## β-SiC, substitutional Mo on the Si site (MoSi), charge +2, no free-carrier scattering, 1e20 defects/cm³
PBEsol (partly with r²SCAN force constants) + T-matrix and Boltzmann transport results
remark: the same calculation in r2SCAN missed its lab check on dopants that give free carriers; the defect's scattering is probably a little low; may not be converged in the phonon mesh; from a small supercell, whose images affect the defect strongly
relative reduction in κ<sub>ph</sub> (300 K): 62 %
added lattice thermal resistivity Δ(1/κ<sub>L</sub>) at 300 K: 3.4 m K/kW